Q: What does rev-vdW-DF2 give for CH3CH2O coadsorbed with acac on Ru(0001) (acac preadsorbed at 2.5 nm⁻²) (1.59 nm² cell, acac: acetylacetonate) (remark: an adsorbed state may be short-lived)?
A: The shortest O–Ru bond length between adsorbate and surface is 2.12 Å, the longest intra-adsorbate C-H bond length is 1.11 Å, the carbon–carbon bond length in the adsorbate is 1.52 Å and the intra-adsorbate C–O bond length is 1.44 Å.

Task: estimate the RPBE result for OH adsorbate on a clean RuO2(110) substrate (adsorbed as the whole molecule, 0.85 per square nanometre) (remark: the slab's magnetism is unchecked).
Answer: shortest bond from adsorbate O to surface Ru 1.93 Å